1. Li₂CaMgBr₅Cl (P1): r2SCAN meta-GGA ε∞ (isotropic average) 3.120, n∞ (orientational average) 1.766
2. NaPt₂Se₃ (R-3m): DFT (PBEsol) CBM effective mass 0.28 m_e
3. Co₂HfV (P4/mmm): PBEsol+SOC (remark: doubtful: it includes the strain energy of another functional's geometry) mixing energy relative to CoV and CoHf in the Pm-3m structure 66.65 meV atom⁻¹
4. Mg₃TiRh₄ (R-3m): rMS-RPBEl ΔHf -0.64 eV/atom